Calculated properties

According to HSE06@PBE, a two-dimensional crystal of Pb₂Mg₃SiCl₁₈ has a calculated bandgap energy of 2.9 eV.

At the GGA-PBEsol level, rhombohedral AlLaO₃ (under 3 GPa pressure) shows an εs of 25. In experiments on AlLaO3 (R-3c) at ambient pressure, the static permittivity is 24.1 (single crystal, K11 and K33 about equal, at 145 GHz).